Calculated properties

## tetragonal Ti6Nb2PdPt3 in I4mm
PBEsol results
remark: doubtful: the cell and its end members may not have kept one structure
energy of mixing from Ti3NbPd2 and Ti3NbPt2 in the P4/mmm structure: -7.049 meV/atom

## tetragonal Ti6Nb2Pd3Pt in I4mm
GAM results
remark: doubtful: the cell and its end members may not have kept one structure
energy of mixing from Ti3NbPd2 and Ti3NbPt2 in the P4/mmm structure: -5.251 meV/atom